Crystal	Case	Functional	Remark	Result
amorphous HfO2 with 6.7 F per nm²	reaction HfCl4 → HfCl3* + Cl* at a full inhibitor layer of aniline (bound by aniline → aniline*; 3.3 per nm²), 1.19 nm² cell, gas at 10 Pa	transition-state theory on ωB97M-V//r²SCAN+rVV10	not checked against measurements; a surface atom is drawn up, over an unknown barrier; from a constrained structure, not a true saddle; one patch of a glass that a learned potential made; the product can fall back, so it assumes a further step that takes 1 s; the slab has a lower form; the true top may be higher; with estimated vibrations	common logarithm of the net per-site reaction rate in s⁻¹ at 150 °C, competition from other reactions ignored -5.0; common logarithm of the net per-site reaction rate in s⁻¹ at 250 °C, competition from other reactions ignored -6.7; common logarithm of the net per-site reaction rate in s⁻¹ at 350 °C, competition from other reactions ignored -7.8
pristine Ru(0001)	reaction HfCl4 → HfCl3* + Cl* at a full inhibitor layer of CF3C2H4SH (bound by CF3C2H4SH → C3H4SF3* + ½ H2; 5.7 per nm²), A = 1.57 nm², P = 10 Pa	transition-state theory on rev-vdW-DF2//r²SCAN+rVV10	not checked against measurements; an inhibitor lifts off the surface, over an unknown barrier; from a constrained structure, not a true saddle; includes a rearrangement of the surface; the final products' energy is unknown; the inhibitors move aside, over an unknown barrier; the top may be a constrained point on the way into the layer; with estimated vibrations	common logarithm of the net per-site reaction rate in s⁻¹ at 150 °C, competition from other reactions ignored -37.1; common logarithm of the net per-site reaction rate in s⁻¹ at 250 °C, competition from other reactions ignored -30.1; common logarithm of the net per-site reaction rate in s⁻¹ at 350 °C, competition from other reactions ignored -25.3
pristine W(110)	reaction [C6H5N]H* + Mo(NMe2)4 → [C6H5N]Mo(NMe2)3* + HNMe2 (Mo(NMe2)4 = tetrakis(dimethylamido)molybdenum) at a full inhibitor layer of aniline (bound by aniline → C6H6N* + ½ H2; 2.7 per nm²), less one molecule per cell,, A = 1.48 nm², P = 10 Pa	transition-state theory on r²SCAN+rVV10	not checked against measurements; its electronic state is in doubt; with estimated vibrations	common logarithm of the net per-site reaction rate in s⁻¹ at 150 °C, competition from other reactions ignored -6.6; common logarithm of the net per-site reaction rate in s⁻¹ at 250 °C, competition from other reactions ignored -6.5; common logarithm of the net per-site reaction rate in s⁻¹ at 350 °C, competition from other reactions ignored -6.4
α-cristobalite SiO2(101) with a surface OCH3 density of 4.9 nm⁻²	reaction MoOCl4 → MoOCl4* (with its Mo=O added across a bond of the surface's Si, which opens), A = 1.63 nm², P = 10 Pa	transition-state theory on rev-vdW-DF2//r²SCAN+rVV10	this method missed its lab check on sticking probabilities; the product can fall back, so it assumes a further step that takes 1 s; with estimated vibrations	common logarithm of the net per-site reaction rate in s⁻¹ at 150 °C, competition from other reactions ignored -31.3; common logarithm of the net per-site reaction rate in s⁻¹ at 250 °C, competition from other reactions ignored -26.0; common logarithm of the net per-site reaction rate in s⁻¹ at 350 °C, competition from other reactions ignored -24.0; common logarithm of the net per-site reaction rate in s⁻¹ at 450 °C, competition from other reactions ignored -22.7